PBEsol run on W3Ta [Immm, No. 71], -1% biaxial strain in the (001) plane finished: density of states within about 0.2 eV of the Fermi energy = 0.375 states/eV per atom, average vF = 7.938 10⁵ m/s, E_strained − E_unstrained = 4.965 meV per atom, mean in-plane stress (negative in compression) = -5.074 GPa
HSE06 run on GeSi2 [P-3m1, No. 164], +3% biaxial strain in the (0001) plane, other dimensions held finished: computed minimum direct band gap = 1.298 eV
PET-OMAD-S (machine-learned potential) run on ZnLiCsSe2 [I-4m2, No. 119] finished: compression modulus = 29 GPa
MS1 run on HfSi2C3 [P3m1, No. 156] finished: average electron effective mass = 2.24 m_0
HSE06 run on YCsSe2 [P-3m1, No. 164] finished: density ρ = 4.807 g/cm³, nearest-neighbor distance averaged over all atoms = 3.079 Å, lattice parameter along the a axis = 4.222 Å, c-axis length = 8.497 Å, avg. NN distance at the Cs site (6 neighbors) = 3.627 Å
PBEsol run on BaYAgTe3 [Cmcm] (remark: without LO-TO splitting) finished: top zone-centre optical mode = 164 cm⁻¹
PBEsol run on Pd4TaMg3 [P4/mmm, No. 123] finished: compression modulus = 125 GPa
HSE06 run on LuSbO4 [P2/c, No. 13] finished: computed minimum direct band gap = 4.514 eV, G_VRH = 74.22 GPa, Hill-averaged Young's modulus = 191.1 GPa, Poisson's ratio from the Hill-averaged bulk and shear moduli = 0.287, longitudinal wave speed cL in a polycrystal = 5.577 km/s, shear sound speed (polycrystalline) = 3.047 km/s
HSE06 run on AlZn2YSi [Imm2, No. 44] (remark: without LO-TO splitting) finished: top zone-centre optical mode = 375 cm⁻¹
B3PW91 run on LuCuO2 [R-3m], +2% biaxial strain in the (10-10) plane, other dimensions held finished: computed bandgap energy = 4.0 eV
r2SCAN+SOC run on Y8Si5C [I-4, No. 82], +2.4% biaxial strain in the (001) plane, other dimensions held finished: density of states within about 0.4 eV of the Fermi energy = 0.348 states/eV per atom, E_strained − E_unstrained = 14.84 meV per atom, mean in-plane stress (negative in compression) = 3.945 GPa
r²SCAN run on TlHg2AgTe4 [I-42m, No. 121] finished: enthalpy of formation = -0.2 eV atom⁻¹
r²SCAN run on Ti2NiAg [P4/mmm], on the lattice of Sc2NiAg finished: c-axis Drude plasma frequency = 4.222 eV, (ρλ)_avg over directions = 13.65 10⁻¹⁶ Ω m², ρλ figure of merit for basal-plane transport = 14.81 10⁻¹⁶ Ω m², ρλ along the c-axis = 11.81 10⁻¹⁶ Ω m²
LDA run on GaB2As3 [I-4m2, No. 119] finished: computed minimum direct band gap = 0.439 eV
r2SCAN+D3(BJ) run on SnVSSe3 [Cm, No. 8] finished: avg. NN distance at the V site (6 neighbors) = 2.500 Å
HSE03 run on AlBN2 [Pm, No. 6] finished: computed minimum direct band gap = 4.236 eV
vdW-DF2 run on Ge2SSe [I41/amd], at 2 GPa finished: volume per atom = 23 Å³/atom
PET-OMAD-S (machine-learned potential) run on gamma-AgMgSb finished: compression modulus = 62 GPa
PBEsol run on GeGa2O4 [Ama2], -2% biaxial strain in the (010) plane finished: volume per atom = 14 Å³/atom
SevenNet-l3i5+D3(BJ) (machine-learned potential) run on Xe [P63/mmc, No. 194], at 1.5 GPa finished: volume per atom = 52 Å³/atom
HSE06 run on V2Mg3O8 [R-3m, No. 166] finished: computed minimum direct band gap = 5.005 eV [measured: V2Mg3O8 (Cmce): optical gap 3.85 eV (fundamental absorption boundary, optical absorption)]
HSE06 run on CuGeAsSe [R3m, No. 160] finished: computed bandgap energy = 0.0 eV
PBEsol run on Ga2Cs2Br3Cl3 [P1, No. 1] finished: ε∞ (isotropic average) = 2.929, mean long-wavelength refractive index = 1.711
HSE06 run on Al2Na2Po3Te [Fmm2, No. 42] (remark: doubtful: it includes the strain energy of another functional's geometry) finished: energy of mixing ΔE_mix (reference states: NaAlPo2 and NaAlTe2, both in space group I4/mcm) = 1.957 meV per atom
LDA run on TiSiC2 [P63mc, No. 186], on the lattice of HfSiC2 finished: computed bandgap energy = 1.0 eV
PBEsol run on ZnPbSeTe [Cc, No. 9] finished: avg. NN distance at the Pb site (4 neighbors) = 3.061 Å
HSE06 run on SrCaS2O8 [P-3m1] finished: enthalpy of formation = -2.3 eV atom⁻¹
r²SCAN run on VHfB4 [Pmma, No. 51], 2 + 2 superlattice finished: average distance from Hf to its 12 nearest neighbors = 2.439 Å
PET-OMat-S (machine-learned potential) run on LiKTe [Pnma, No. 62] finished: enthalpy of formation = -1.1 eV atom⁻¹
HSE06 run on ScCaS2 [P63/mmc, No. 194], on the lattice of CaYS2 finished: density of states within about 0.2 eV of the Fermi energy = 0.422 states/eV per atom
OFR2 run on LaPtGe2Al [I4mm, No. 107] finished: volume per atom = 20 Å³/atom
LDA run on L12 Co3Pt finished: enthalpy of formation = 0.0 eV atom⁻¹